Simulation summary

| crystal | symmetry | method | remark | surface energy per unit area [J m⁻²] |
|---|---|---|---|---|
| rhombohedral LiBa2Ag16 (12-32) | R3m | r²SCAN | - | 0.79 |
| orthorhombic AgCO3 (111) | Cmcm | r²SCAN | perhaps lowered by a distortion | 0.28 |
| orthorhombic YCuS2 (011) | Pnma | r2SCAN+rVV10 | perhaps lowered by a distortion | 0.73 |
| L12 MgAg3 (110) | - | r²SCAN | - | 1.09 |
| monoclinic Li2HgZnGa2S6 (021) | C2 | r²SCAN | - | 0.54 |
| tetragonal Sc2Ti5Al13 (113) | P4/mmm | r²SCAN | - | 1.45 |
| cubic NaBaHfSbO6 (311) | F-43m | r²SCAN | - | 1.49 |
| hexagonal TmPtAs (10-12) | P-6m2 | r²SCAN | - | 1.20 |
| monoclinic Zr14O3N13 (001) | Pm | r²SCAN | - | 0.07 |
| rhombohedral Ca2Pd3Ag14 (0001) | R-3m | r²SCAN | - | 0.98 |
| cubic Ra7Ti8O24 (210) | Pm-3m | r2SCAN+rVV10 | - | 1.05 |
| cubic silver molybdate (100) | - | r²SCAN | may be polar | 0.84 |